Simulation summary

Task: estimate the PBE0-D3(BJ) on r2SCAN+rVV10 geometries result for one H2 molecule in fluorosilicate glass (SiOF) with 7% F (modelled as Si36F8O68) (at one cell's lowest site, centred 3.13 Å from the nearest atom of the undisturbed glass, closest contact H to O 2.92 Å) (remark: not checked against measurements; the glass is a bond-switching model).
Answer: solution energy (relative to the free gas, negative if bound) -0.14 eV

Q: What does HSE06 on r2SCAN geometries give for an H atom (neighbours Zn at 1.73 Å (which has 4 O), Zn at 2.02 Å (5 O); nearest O at 2.45 and 2.50 Å) with the most spin in its sphere at interstitial H (charge 0; as H on metal; nearest metals Zn at 1.7 Å, Zn at 2.0 Å, Zn at 3.0 Å, Zn at 3.2 Å and In at 3.3 Å) in amorphous indium gallium zinc oxide with an atomic ratio of In:Ga:Zn = 1:1:4 (remark: a learned potential made the glass; the structure isn't a minimum in HSE06; this form is never the stable one in HSE06)?
A: The s-projected atomic spin population (PAW sphere) is 0.252 electrons.